Compound	System	Theory	Remark	Result
regular As-As bond with added 2 H near the interface of Al2O3 on As-terminated In0.5Ga0.5As(001)	1.2 Å beneath the top (001) surface of In$_{0.5}$Ga$_{0.5}$As, As-terminated, in contact with Al$_2$O$_3$, interface 1	r2SCAN meta-GGA	one site in one model; includes a wider rearrangement of the stack; not checked against measurements	binding energy (positive if bound) relative to 2 free H atoms (Fermi level at the VBM of In0.5Ga0.5As) 4.72 eV; binding energy (positive if bound) relative to 2 free H atoms (Fermi level at mid-gap of In0.5Ga0.5As) 4.53 eV
O vacancy with 2 added H atoms near the amorphous HfO$_2$/amorphous InGa$_3$Zn$_2$O$_8$ interface	2.0 Å from interface 1 on the amorphous HfO$_2$ side	HSE06 hybrid DFT	one site in one model; includes a wider rearrangement of the stack; a lower structure may be missing; the passivant doesn't stay bonded at the defect; not checked against measurements	binding energy (positive if bound) relative to 2 free H atoms (Fermi level at the VBM of amorphous InGa3Zn2O8) 11.24 eV; binding energy (positive if bound) relative to 2 free H atoms (Fermi level at mid-gap of amorphous InGa3Zn2O8) 8.38 eV; binding energy (positive if bound) relative to 2 free H atoms (Fermi level at the CBM of amorphous InGa3Zn2O8) 5.52 eV
O vacancy with 2 added H atoms near the amorphous HfO$_2$/amorphous InGaZnO$_4$ interface	0.8 Å from interface 1 on the amorphous InGaZnO$_4$ side	HISS	one site in one model; a nearby site is lower; a lower state of another sort isn't counted; includes a wider rearrangement of the stack; a lower structure may be missing; the passivant doesn't stay bonded at the defect; not checked against measurements	binding energy (positive if bound) relative to 2 free H atoms (Fermi level at the VBM of amorphous InGaZnO4) 11.86 eV; binding energy (positive if bound) relative to 2 free H atoms (Fermi level at mid-gap of amorphous InGaZnO4) 8.30 eV
O vacancy with 2 added H atoms near the amorphous Al$_2$O$_3$/amorphous InGaZnO$_4$ interface	5.1 Å from interface 1 on the amorphous Al$_2$O$_3$ side	HSE06 hybrid DFT	one site in one model; a nearby site is lower; a lower state of another sort isn't counted; a lower structure may be missing; not checked against measurements	binding energy (positive if bound) relative to 2 free H atoms (charge +2 before and after) 5.58 eV; binding energy (positive if bound) relative to 2 free H atoms (Fermi level at the CBM of amorphous InGaZnO4) 5.58 eV
defect complex V_O + 2 H near the heterointerface of a monoclinic HfO$_2$(001) film on amorphous SiO$_2$	located in the monoclinic-phase HfO$_2$, 1.5 Å off interface #1	HSE06 hybrid DFT	one site in one model; not checked against measurements	binding energy (positive if bound) relative to 2 free H atoms (charge +2 before and after) 6.12 eV; binding energy (positive if bound) relative to 2 free H atoms (charge +1 before and after) 4.83 eV; binding energy (positive if bound) relative to 2 free H atoms (charge 0 before and after) 5.97 eV; binding energy (positive if bound) relative to 2 free H atoms (charge -1 before and after) 6.26 eV; binding energy (positive if bound) relative to 2 free H atoms (charge -2 before and after) 6.66 eV; binding energy (positive if bound) relative to 2 free H atoms (Fermi level at mid-gap of monoclinic HfO2) 6.12 eV
O vacancy with 2 added H atoms near the amorphous HfO$_2$/amorphous InGaZn$_4$O$_7$ interface	0.2 Å from interface 1 on the amorphous HfO$_2$ side	HSE06 hybrid DFT	one site in one model; includes a wider rearrangement of the stack; not checked against measurements	binding energy (positive if bound) relative to 2 free H atoms (charge +1 before and after) 3.00 eV
an O vacancy with added 2 H near the interface of orthorhombic Hf0.5Zr0.5O2(100) on amorphous SiO2	0.3 Å into the orthorhombic Hf0.5Zr0.5O2 from interface 1	r2SCAN meta-GGA	one site in one model; not checked against measurements	binding energy (positive if bound) relative to 2 free H atoms (charge +2 before and after) 5.06 eV; binding energy (positive if bound) relative to 2 free H atoms (charge 0 before and after) 5.12 eV; binding energy (positive if bound) relative to 2 free H atoms (charge -1 before and after) 4.96 eV; binding energy (positive if bound) relative to 2 free H atoms (charge -2 before and after) 5.26 eV; binding energy (positive if bound) relative to 2 free H atoms (Fermi level at mid-gap of orthorhombic Hf0.5Zr0.5O2) 5.06 eV; binding energy (positive if bound) relative to 2 free H atoms (Fermi level at the CBM of orthorhombic Hf0.5Zr0.5O2) 5.26 eV
2 H added to a Ga vacancy near the interface of a-SiO$_2$ deposited on a-InGaZnO$_4$	2.6 Å from interface 1 on the amorphous InGaZnO$_4$ side	r2SCAN meta-GGA	one site in one model; not checked against measurements	binding energy (positive if bound) relative to 2 free H atoms (charge 0 before and after) 9.12 eV
In vacancy with 2 added H atoms near the amorphous HfO$_2$/amorphous In$_3$GaZn$_2$O$_8$ interface	3.2 Å from interface 1 on the amorphous In$_3$GaZn$_2$O$_8$ side	r2SCAN meta-GGA	one site in one model; includes a wider rearrangement of the stack; not checked against measurements	binding energy (positive if bound) relative to 2 free H atoms (charge 0 before and after) 8.78 eV; binding energy (positive if bound) relative to 2 free H atoms (Fermi level at the VBM of amorphous In3GaZn2O8) 8.63 eV
an O vacancy with added 2 H near the interface of amorphous HfO2 on amorphous In2O3	2.4 Å into the amorphous In2O3 from interface 1	HISS	one site in one model; a lower structure may be missing; the passivant doesn't stay bonded at the defect; a nearby site is lower; a lower state of another sort isn't counted; not checked against measurements	binding energy (positive if bound) relative to 2 free H atoms (Fermi level at the VBM of amorphous In2O3) 10.62 eV; binding energy (positive if bound) relative to 2 free H atoms (Fermi level at mid-gap of amorphous In2O3) 7.66 eV
an O vacancy with added 2 H near the interface of amorphous Al2O3 on amorphous InGa3Zn2O8	0.3 Å into the amorphous InGa3Zn2O8 from interface 1	HSE06 hybrid DFT	one site in one model; not checked against measurements	binding energy (positive if bound) relative to 2 free H atoms (charge +1 before and after) 2.99 eV; binding energy (positive if bound) relative to 2 free H atoms (charge 0 before and after) 3.73 eV
O vacancy with 2 added H atoms near the amorphous Al$_2$O$_3$/amorphous SiO$_2$ interface	0.6 Å from interface 1 on the amorphous Al$_2$O$_3$ side	r2SCAN meta-GGA	one site in one model; includes a wider rearrangement of the stack; not checked against measurements	binding energy (positive if bound) relative to 2 free H atoms (charge +1 before and after) 4.26 eV
Si vacancy with added 2 H near the interface of SiO2 on the polar faces of 4H-SiC	3.2 Å inside 4H-SiC from interface 1, SiO$_2$/4H-SiC on the (0001) Si face	HISS	one site in one model; not checked against measurements	binding energy (positive if bound) relative to 2 free H atoms (charge -1 before and after) 8.55 eV; binding energy (positive if bound) relative to 2 free H atoms (charge -2 before and after) 8.70 eV; binding energy (positive if bound) relative to 2 free H atoms (Fermi level at the CBM of 4H-SiC) 8.14 eV
an O vacancy with added 2 H near the interface of amorphous Al2O3 on bixbyite In2O3(001)	0.0 Å into the bixbyite In2O3 from interface 1	HSE06 hybrid DFT	one site in one model; not checked against measurements	binding energy (positive if bound) relative to 2 free H atoms (charge +2 before and after) 5.88 eV; binding energy (positive if bound) relative to 2 free H atoms (charge 0 before and after) 4.30 eV; binding energy (positive if bound) relative to 2 free H atoms (Fermi level at the CBM of bixbyite In2O3) 5.28 eV
O vacancy with 2 added H atoms near the amorphous Al$_2$O$_3$/amorphous InGaZn$_4$O$_7$ interface	6.4 Å from interface 1 on the amorphous InGaZn$_4$O$_7$ side	HISS	one site in one model; a lower structure may be missing; the passivant doesn't stay bonded at the defect; a nearby site is lower; a lower state of another sort isn't counted; includes a wider rearrangement of the stack; not checked against measurements	binding energy (positive if bound) relative to 2 free H atoms (charge +2 before and after) 6.48 eV
O vacancy with 2 added H atoms near the amorphous Al$_2$O$_3$/amorphous In$_3$GaZn$_2$O$_8$ interface	0.4 Å from interface 2 on the amorphous Al$_2$O$_3$ side	r2SCAN meta-GGA	one site in one model; a nearby site is lower; a lower state of another sort isn't counted; includes a wider rearrangement of the stack; a lower structure may be missing; the passivant doesn't stay bonded at the defect; the defect moves or rebonds away from this site; its depth differs with its charge; not checked against measurements	binding energy (positive if bound) relative to 2 free H atoms (Fermi level at the VBM of amorphous In3GaZn2O8) 7.31 eV; binding energy (positive if bound) relative to 2 free H atoms (Fermi level at mid-gap of amorphous In3GaZn2O8) 6.13 eV